Simulation summary

When Sc4FeAl3 (Im-3m, No. 229) is calculated with r²SCAN, the energy of formation is -0.4 eV per atom.

We ran HSE06, on the structure from r2SCAN+U, of the electrons alone, at long wavelengths on SrNiTeO6 (P312) and found that its refractive index in HSE06 is 2.069 and its birefringence in HSE06 is 0.442.

When the (001) facet of La2AuP2O (C2/m, No. 12) is calculated with r²SCAN, the surface energy is 1.0 J/m².

When the (001) facet of Ir4CuB3 (Pmmm, No. 47) is calculated with RPBE, the adsorption energy of H by RPBE is -0.58 eV, the adsorption energy of CO by RPBE is -1.729 eV and the adsorption energy of H less that of CO by RPBE is 1.15 eV.

When Zr8C4O3 (R-3m, No. 166) is calculated with LDA, the density is 7.10 g/cm³, the energy above competing phases is 12 meV/atom and the states at Fermi level is 0.33 per eV per atom.

When SrAg7Au8F32 (I422, No. 97) is calculated with PBE0, the largest atomic moment is 0.07 μB and the magnetisation is 0.02 T.

We ran r2SCAN+rVV10 on the (11-1) facet of Hg2InBi5 (Cm, No. 8) and found that its surface energy is 0.5 J/m².

When Ga15CrSi16O48 (Cm) is calculated with r²SCAN (remark: the magnetic order is undecided), the net moment is 0.0 μB per atom.

When In3GaN4 (P6_3mc, No. 186) is calculated with r²SCAN, the bulk modulus is 152 GPa.

When Ba3Sr4O7 (Immm, No. 71) is calculated with r²SCAN, the shear modulus is 46 GPa and the Young's modulus is 116 GPa.

We ran r²SCAN on Mg4ZnS5 (I-4m2, No. 119) and found that its energy of formation is -1.5 eV per atom.

When Hg2UO4 (P-1, No. 2) (NSP calculation) is calculated with r2SCAN+rVV10, the volume is 17 Å³ per atom.